First-principles data

| formula | space group | method | result |
|---|---|---|---|
| (P3N3Br6)(Br2) | P1, triclinic | DFT-HSE06 | theoretical band gap 3.72 eV |
| WI2Cl4 | P-1, triclinic | HSEsol | net magnetic moment μ 0.00 μ_B/atom |